Simulation summary

At the r2SCAN ΔSCF on r2SCAN+rVV10 geometries level, an N atom (bonded to 2 C and Si, and to Si of the surface; N-C 1.49 to 1.51 Å, N-Si 2.13 Å, N-surface Si 1.81 Å) of intact adsorbed SiH2(NEt2)2 on clean β-Si₃N₄(0001) slab (θ = 0.67 nm⁻²) (remark: not checked against measurements; the surface is metastable, as it has a lower form; partly dissociated, with a bond stretched by over 18%; at best metastable, as a reacted form is lower) shows a N 1s core-level BE shift referenced to N bonded to 2 C and Si in the isolated BDEAS precursor of 1.15 eV, an initial-state part of the N 1s shift (relative to N bonded to 2 C and Si in gaseous SiH2(NEt2)2) of 2.53 eV and a final-state (screening) part of the N 1s shift (relative to N bonded to 2 C and Si in gaseous SiH2(NEt2)2) of -1.38 eV.
At the HSE06 ΔSCF level, an N atom (bonded to 3 Si at 1.72 to 1.79 Å; 4.8 Å from the defect's centre; 5.3 Å into the amorphous Si3N4 from the interface at the N face (000-1) of GaN) at an N vacancy (charge +1; 5.1 Å into the amorphous Si3N4 from the interface at the Ga face (0001) of GaN) in a stack of Si₃N₄ on the polar planes of GaN (remark: atoms' shifts narrowly missed their lab check; one small model of the interface; includes a wider rearrangement of the stack; atoms move off their sites; a lower structure may be missing) shows a N 1s core-level shift relative to the same atom in the defect-free structure of 0.12 eV.
At the HSE06 ΔSCF on r2SCAN+rVV10 geometries level, an N atom (in C7H12HfNO; bonded to 2 C and Hf, and to Hf of the surface) of the adsorbed product of the step O-Hf(C5H5)(NMe2)2* + H2O → O-Hf(C5H5)(NMe2)(OH)* + HNMe2 (earlier: HfCp(NMe2)3 binds at O-H and loses NMe2 as HNMe2) on hydroxylated monoclinic HfO2(001), with 7.6 bridging OH per nm² (coverage 0.95 per nm²) (remark: not checked against measurements; the product may have lower forms) shows a nitrogen 1s core-electron binding-energy shift relative to N bonded to 2 C and Hf in gaseous HfCp(NMe2)3, averaged over 3 such atoms of 0.09 eV.
At the r2SCAN ΔSCF on HSE06 geometries level, an N atom (bonded to 1 H at 1.01 Å, 1 Al at 1.91 Å and 2 Ga at 1.96 to 1.97 Å; bonded to the added H; 6.1 Å into the Al0.25Ga0.75N from the interface at the N face (000-1) of Al0.25Ga0.75N) at interstitial H (charge +1; 5.1 Å into the Al0.25Ga0.75N from the interface at the N face (000-1) of Al0.25Ga0.75N) in a stack of Si₃N₄ on the polar planes of Al₀.₂₅Ga₀.₇₅N (remark: atoms' shifts narrowly missed their lab check; one small model of the interface) shows a N 1s CLS vs. the mean BE in the defect-free Al₀.₂₅Ga₀.₇₅N interior of 1.25 eV.
According to PBEsol ΔSCF on r2SCAN+rVV10 geometries, an N atom (in C8H25N4Ti; bonded to 2 C and Ti; accepting an H bond from O; one of 3 alike) of reacted Ti(NMe2)4 (turned into C8H25N4Ti (with H from the slab, on O)) on OH-terminated anatase TiO₂(001) (4.7 terminal OH nm⁻²) (θ = 0.78 nm⁻²) (remark: not checked against measurements; the real surface's full reconstruction is left out; other products may be lower) has a N 1s core-electron binding energy shift ΔCEBE relative to N with 2 C and Ti as bonded neighbours in Ti(NMe2)4 vapour of 0.64 eV.
At the PBEsol ΔSCF on r2SCAN+rVV10 geometries level, an N atom (in a molecule with no bond to the surface; bonded to 2 C and Zr; one of 4 alike) of intact adsorbed Zr(NEtMe)4 on (101) surface of α-cristobalite SiO₂ with a single-silanol density of 4.9 nm⁻² (θ = 0.61 nm⁻²) (remark: not checked against measurements; at best metastable, as a reacted form is lower) shows a ΔBE(N 1s) vs. N bonded to 2 C and Zr in Zr(NEtMe)4(g) of 0.25 eV.
At the r2SCAN ΔSCF on r2SCAN+rVV10 geometries level, an N atom (in C11H25HfN3; bonded to H, 2 C and Hf) of reacted HfCp(NMe2)3 (turned into C11H25HfN3 (with H2 from the slab, on O)) on OH-covered β-Ga₂O₃(010) (terminal hydroxyl density 5.8 nm⁻², bridging hydroxyl density 5.8 nm⁻²) (θ = 0.73 nm⁻²) (remark: not checked against measurements; other products may be lower) shows a nitrogen 1s core-electron binding-energy shift relative to N bonded to 2 C and Hf in gaseous HfCp(NMe2)3, averaged over 3 such atoms of 2.77 eV, a ground-state (initial-state) contribution to the N 1s binding-energy shift relative to N bonded to 2 C and Hf in gaseous HfCp(NMe2)3, averaged over 3 such atoms of 2.92 eV and a screening part of the nitrogen 1s chemical shift, ref. N bound to 2 C and Hf in gaseous (C5H5)Hf(NMe2)3, averaged over 3 such atoms of -0.15 eV.
According to HSE06 ΔSCF on r2SCAN+rVV10 geometries, an N atom (bonded to 2 C and Hf, and to Si of the surface; one of 2 alike) of intact adsorbed HfCp(NMe2)3 on clean Si(100)-p(2×2) with buckled dimers (θ = 0.85 nm⁻²) (remark: not checked against measurements; partly dissociated, with a bond stretched by over 18%) has a nitrogen 1s core-electron binding-energy shift relative to N bonded to 2 C and Hf in gaseous HfCp(NMe2)3, averaged over 3 such atoms of 1.77 eV.
At the r2SCAN ΔSCF level, an N atom (bonded to 5 Ta at 2.10 to 2.23 Å; 3.1 Å from the defect's centre; in the electrode's outer plane) at Si on Hf's site (3.0 Å into the amorphous HfO2 from the electrode's outer plane) in a stack of TaN(001)/amorphous HfO₂/TaN(001) with an excess of 4.8 O atoms nm⁻² (remark: atoms' shifts narrowly missed their lab check; one small model of the interface; the stack has a lower, rebuilt form; includes a wider rearrangement of the stack) shows a N 1s core-level shift relative to the same atom in the defect-free structure of 0.05 eV.